DFT results

Formula & Case & Theory & d(N–Ru_surf) [Å] & Δz above the uppermost heavy atom of the adsorbate-free surface [Å] \\
\hline
bare Ru(0001) & N atom (bonded to 3 Ru of the surface) of adsorbed atomic N, coverage 0.99 per nm² & r2SCAN+rVV10 & 1.91 & 1.0 \\